BiSbOS₂, 2D sheet / SevenNet-l3i5 (machine-learned potential) / ΔE_mix vs. isostructural 2D Sb₂OS₂ and 2D Bi₂OS₂: -1.283 meV per atom
BiSb₃O₂S₄, 2D sheet / r²SCAN / ΔE_mix vs. isostructural 2D Sb₂OS₂ and 2D Bi₂OS₂: 26.01 meV per atom
Bi₃SbO₂S₄, 2D sheet / PBEsol+D3(BJ) (remark: doubtful: it includes the strain energy of another functional's geometry) / ΔE_mix vs. isostructural 2D Sb₂OS₂ and 2D Bi₂OS₂: -18.26 meV per atom